gas-phase reaction InF3 + CH3OH → In(CH3O)F2 + HF | collision-limit rate theory on ωB97M-V//ωB97X-D3(BJ) (remark: this method missed its lab check on rates; no saddle was found, and the real rate may be far lower) | decadic logarithm of an upper limit on the probability that a collision results in reaction at 300 °C in the high-pressure limit: -2.6 | decadic logarithm of an upper limit on the probability that a collision results in reaction at 400 °C in the high-pressure limit: -2.3
bimolecular gas-phase exchange AlF3 + Ga(CH3)3 → Al(CH3)F2 + Ga(CH3)2F | collision-limit rate theory on ωB97M-V//ωB97X-D3(BJ) (remark: not checked against measurements; no saddle was found, and the real rate may be far lower; the pair may be trapped as a complex) | decadic logarithm of an upper limit on the probability that a collision results in reaction at 100 °C in the high-pressure limit: -3.2 | decadic logarithm of an upper limit on the probability that a collision results in reaction at 200 °C in the high-pressure limit: -2.3 | decadic logarithm of an upper limit on the probability that a collision results in reaction at 300 °C in the high-pressure limit: -1.7 | decadic logarithm of an upper limit on the probability that a collision results in reaction at 400 °C in the high-pressure limit: -1.3
gas-phase reaction of SnCl2 with (CH3)3CNH2 giving Sn((CH3)3CNH)Cl and HCl | collision-limit rate theory on ωB97M-V//ωB97X-D3(BJ) (remark: this method missed its lab check on rates; no saddle was found, and the real rate may be far lower) | decadic logarithm of an upper limit on the probability that a collision results in reaction at 100 °C in the high-pressure limit: -11.7 | decadic logarithm of an upper limit on the probability that a collision results in reaction at 200 °C in the high-pressure limit: -9.6 | decadic logarithm of an upper limit on the probability that a collision results in reaction at 300 °C in the high-pressure limit: -8.3 | decadic logarithm of an upper limit on the probability that a collision results in reaction at 400 °C in the high-pressure limit: -7.3
gas-phase protolysis Co(tmeda)Cl2 + CH3CH(CH3)OH → Co(CH3CH(CH3)O)(tmeda)Cl + HCl, tmeda: tetramethylethylenediamine | collision-limit rate theory on ωB97M-V//ωB97X-D3(BJ) (remark: this method missed its lab check on rates; no saddle was found, and the real rate may be far lower) | decadic logarithm of an upper limit on the probability that a collision results in reaction at 100 °C in the high-pressure limit: -14.2 | decadic logarithm of an upper limit on the probability that a collision results in reaction at 200 °C in the high-pressure limit: -11.7 | decadic logarithm of an upper limit on the probability that a collision results in reaction at 300 °C in the high-pressure limit: -10.0 | decadic logarithm of an upper limit on the probability that a collision results in reaction at 400 °C in the high-pressure limit: -8.9
gas-phase reaction InF3 + CH3CH2OH → In(CH3CH2O)F2 + HF | collision-limit rate theory on ωB97M-V//ωB97X-D3(BJ) (remark: this method missed its lab check on rates; no saddle was found, and the real rate may be far lower; the pair may be trapped as a complex) | decadic logarithm of an upper limit on the probability that a collision results in reaction at 100 °C in the high-pressure limit: -3.0 | decadic logarithm of an upper limit on the probability that a collision results in reaction at 200 °C in the high-pressure limit: -2.6 | decadic logarithm of an upper limit on the probability that a collision results in reaction at 300 °C in the high-pressure limit: -2.3 | decadic logarithm of an upper limit on the probability that a collision results in reaction at 400 °C in the high-pressure limit: -2.1
gas-phase reaction MoH(O)2Cl + H2 → MoH2(O)2 + HCl | collision-limit rate theory on ωB97M-V//ωB97X-D3(BJ) (remark: this method missed its lab check on rates; no saddle was found, and the real rate may be far lower) | decadic logarithm of an upper limit on the probability that a collision results in reaction at 100 °C in the high-pressure limit: -18.4 | decadic logarithm of an upper limit on the probability that a collision results in reaction at 200 °C in the high-pressure limit: -14.5 | decadic logarithm of an upper limit on the probability that a collision results in reaction at 300 °C in the high-pressure limit: -12.0 | decadic logarithm of an upper limit on the probability that a collision results in reaction at 400 °C in the high-pressure limit: -10.2